tetragonal Cu6PdZn in P4/mmm was studied in DFT-r2SCAN, where its formation energy from the elements equals -0.09 eV/atom.